{"formula": "La3YIn4S12", "sg": "Pm", "xc": "r2SCAN+SOC", "remark": "doubtful: the cell and its end members may not have kept one structure", "energy of mixing ΔE_mix (reference states: YInS3 and LaInS3, both in space group Pnma) [meV atom⁻¹]": 2.755}
{"formula": "cubic zinc hafnium oxide Zn6HfO8", "sg": "Fm-3m, #225", "xc": "r2SCAN+D3(BJ)", "remark": "without LO-TO splitting", "highest-frequency Γ mode without LO–TO splitting [cm⁻¹]": 657}
{"formula": "orthorhombic CoPS", "sg": "Pmn21, #31", "case": "-2% uniaxial strain along [100]", "xc": "optB88-vdW", "average volume per atom [Å³ per atom]": 14}
{"formula": "tetragonal intermetallic Mg2Y", "sg": "I4/mmm, #139", "xc": "PET-OMAD-S (machine-learned potential)", "remark": "doubtful: it relaxed to a cell whose proportions differ from the given one's by over 8%", "C44 [GPa]": 38.83, "Poisson's ratio (Voigt–Reuss–Hill average)": 0.258, "longitudinal sound velocity vl (polycrystalline) [km s⁻¹]": 4.672, "transverse sound velocity vt of the polycrystalline aggregate [km s⁻¹]": 2.668, "θD^el [K]": 301.1}
{"formula": "cubic barium niobium tin oxide Ba2NbSnO6", "sg": "Fm-3m, #225", "xc": "MACE-MPA-0 (machine-learned potential)", "average volume per atom [Å³ per atom]": 15}
{"formula": "rhombohedral H3SBr", "sg": "R3m, #160", "case": "+3% uniaxial strain along [1-100]", "xc": "DD-r2SCANH", "calculated lowest direct band-gap energy E_dir [eV]": 6.844}
{"formula": "PbZn3S2Te2", "sg": "R3m", "xc": "v2-sregTM", "mean density of states in a window of roughly ±0.2 eV centred on EF [states/eV per atom]": 0.219}
{"formula": "CsRhS2", "sg": "R-3m", "xc": "r²SCAN", "hole eff. mass (directional harmonic avg.) [m0]": 1.059}
{"formula": "rhombohedral intermetallic Sc2Co3Ga", "sg": "R-3m, #166", "case": "+0.5% uniaxial strain along [1-100]", "xc": "r2SCAN+rVV10", "calculated energy band gap [eV]": 0.0}
{"formula": "tetragonal SnBeGe2P4", "sg": "I-4, #82", "xc": "PBEsol", "mean density of states in a window of roughly ±0.2 eV centred on EF [states/eV per atom]": 0.508}
{"formula": "Rb2AgAsF6", "sg": "Fm-3m", "xc": "r2SCAN+D3(BJ)-ATM", "average volume per atom [Å³ per atom]": 17}
{"formula": "orthorhombic intermetallic HfNb2Mo3", "sg": "Amm2, #38", "xc": "PET-MAD-S 1.6 (machine-learned potential)", "remark": "without LO-TO splitting", "highest-frequency Γ mode without LO–TO splitting [cm⁻¹]": 223}
{"formula": "TiAl2", "sg": "P6222", "case": "on the lattice of TiSi2", "xc": "r²SCAN", "mean nearest-neighbor separation [Å]": 2.557, "avg. NN distance at the Al site (10 neighbors) [Å]": 2.664}
{"formula": "cubic titanium gallium silicide Ti6GaSi", "sg": "Pm-3, #200", "xc": "SG4", "calculated energy band gap [eV]": 0.0}
{"formula": "tetragonal Hg5S4Se", "sg": "I4/mmm, #139", "xc": "PBEsol", "heat of formation [eV per atom]": -0.1}
{"formula": "orthorhombic cerium copper oxide Ce2CuO4", "sg": "Cmce, #64", "xc": "r²SCAN", "mean density of states in a window of roughly ±0.4 eV centred on EF [states/eV per atom]": 0.467, "spin polarization ratio near the Fermi energy [%]": 80.48, "maximum local spin moment [μB]": 0.743}
{"formula": "rhombohedral InGeSb", "sg": "R-3m, #166", "xc": "SG4", "mean density of states in a window of roughly ±0.2 eV centred on EF [states/eV per atom]": 0.194}
{"formula": "K2Li2PtO4", "sg": "C2/m", "case": "+1% uniaxial strain along [001]", "xc": "HSE06", "remark": "without LO-TO splitting", "highest-frequency Γ mode without LO–TO splitting [cm⁻¹]": 709}
{"formula": "cubic zirconium titanium carbide Zr3TiC", "sg": "Pm-3m, #221", "xc": "TM", "calculated energy band gap [eV]": 0.0}
{"formula": "monoclinic Sn2PbTe2Se", "sg": "C2, #5", "xc": "PBEsol", "remark": "doubtful: it relaxed to a cell whose proportions differ from the given one's by over 8%", "heat of formation [eV per atom]": -0.4}
{"formula": "In2Al2NP3", "sg": "Amm2", "case": "-4.5% biaxial strain in the (001) plane", "xc": "vdW-DF2", "elastic strain energy [meV atom⁻¹]": 32.07, "average in-plane stress (tensile positive) [GPa]": -5.385}
{"formula": "hexagonal zirconium vanadium boride ZrVB4", "sg": "P6/mmm, #191", "case": "on the lattice of TaVB4", "xc": "r²SCAN", "phonon contribution to the basal-plane electrical resistivity at 300 K [μΩ-cm]": 6.122, "phonon contribution to the c-axis resistivity at 300 K [μΩ-cm]": 8.803, "λep": 0.314, "electron MFP at 300 K [nm]": 14.57}
{"formula": "orthorhombic intermetallic PdAu2Ga", "sg": "Fmmm, #69", "xc": "HSE06", "average volume per atom [Å³ per atom]": 16}
{"formula": "tetragonal Zn2Ba2AsSbF2", "sg": "P4mm, #99", "xc": "PBEsol", "bulk elastic modulus [GPa]": 51}